Computed values

HSE06 hybrid DFT predicts that Pt2Co3Cu3 (space group C222) (remark: doubtful: the cell isn't fully relaxed) has a volume of 13.2 Å³/atom.
r2SCAN+D3(BJ) gives a B-on-S substitution (B_S) in monoclinic LaCu2Bi2S2O4 (space group C2/m, #12) (on 1 of 8 sublattice sites) a density of states within about 0.4 eV of the Fermi level of 0.206 states/eV per atom.
r2SCAN meta-GGA predicts that monoclinic ordered Sn0.25Si0.75Se2 (space group C2, #5) has a calculated band gap of 2.05 eV.
DFT-LDA predicts that a C-on-N substitution (C_N) (site 2 of 4) in tetragonal Ga6AlN7 (space group I-4m2, #119) (14.3% C doping) has a calculated gap between filled and empty levels of 0.000 eV.